Calculated properties

Sr3Mn2FeO9 [P3m1] by r2SCAN (remark: doubtful) -> DOS near EF (about ±0.4 eV) 0.215 states/eV per atom, spin polarisation of the electronic states near the Fermi level 54.16 %
trigonal Y₃Pt₂Au₃ [P31m], Lu on the Y site, 1 of 9 replaced by PBEsol -> DOS near EF (about ±0.4 eV) 0.554 states/eV per atom
antiperovskite Sc₃InN by BLYP -> DOS near EF (about ±0.4 eV) 0.476 states/eV per atom
tetragonal BaSc₂Pt₂ [I4/mmm] by HSE06 -> DOS near EF (about ±0.4 eV) 0.660 states/eV per atom
tetragonal Cu₉Zn₂Ge [P4/mmm], neutral missing Cu atom (site 2 of 4), supercell size: 48 atoms by HSE06 -> DOS near EF (about ±0.4 eV) 0.221 states/eV per atom
orthorhombic Ba₄Cu₂O₄IClBr₂ [Amm2] by r2SCAN -> DOS near EF (about ±0.4 eV) 0.145 states/eV per atom, ΔH_mix relative to Ba₂CuO₂ClBr (I4mm) and Ba₂CuO₂IBr (I4mm) 6.193 meV atom⁻¹
UFe8Al4 [C2/m], Sn substituting for Al, 1 in 8 by LDA (remark: doubtful) -> DOS near EF (about ±0.4 eV) 1.234 states/eV per atom, spin polarisation of the electronic states near the Fermi level -21.40 %, net spin magnetic moment per cell 20.66 μ_B, largest on-site spin moment 1.682 μ_B
beta-SrSi₂ by SOGGA -> DOS near EF (about ±0.4 eV) 0.302 states/eV per atom
monoclinic HfPt₂NiSi₄ [Pm], neutral missing Hf atom, supercell size: 32 atoms by PBEsol -> DOS near EF (about ±0.4 eV) 0.355 states/eV per atom
orthorhombic NbMoPt₄ [Pmmm] by rSCAN -> DOS near EF (about ±0.4 eV) 0.563 states/eV per atom
triclinic Y₅Sc₄In₄ [P1̄], Ti on the Sc site, 1 of 8 replaced by PBEsol -> DOS near EF (about ±0.4 eV) 1.126 states/eV per atom
RhPd3Te6 [R3], Ni substituting for Pd (site 2 of 3), 1 in 12 by HSE06 (remark: doubtful) -> DOS near EF (about ±0.4 eV) 0.408 states/eV per atom
monoclinic TiPtCoCu [P2₁/m] by BLYP (remark: doubtful: the average over energy may be far from the value at the Fermi level itself, and can even change the other way) -> DOS near EF (about ±0.4 eV) 0.762 states/eV per atom
orthorhombic La₄Pt₃Au [Pmm2], neutral Pt antisite on the La site (next to 7 Pt), supercell size: 32 atoms by r2SCAN -> DOS near EF (about ±0.4 eV) 0.687 states/eV per atom
trigonal ScAgGa [P31m], neutral H at an interstitial site, supercell size: 27 atoms by HSE12s -> DOS near EF (about ±0.4 eV) 0.341 states/eV per atom
orthorhombic Ta₂NbVN₄ [Pmm2], P on the N site (next to 1 Nb, 3 Ta and 2 V), 1 of 16 replaced by HISS -> DOS near EF (about ±0.4 eV) 0.039 states/eV per atom